Calculated properties

Na2SVO4F3 (space group P-1)
functional: r²SCAN
maximum spin magnetic moment on a single atom: 1.629 μB

Cs3MnF7 (space group P4/mbm)
functional: PBEsol+U
maximum spin magnetic moment on a single atom: 2.868 μB